KMo6Se2S10 (space group P-1, no. 2) by DFT-r2SCAN => mean atomic volume 23.8 Å³/atom
HfPd2Zn2 (space group I4/mmm, no. 139) by DFT-PBEsol => mean atomic volume 15.5 Å³/atom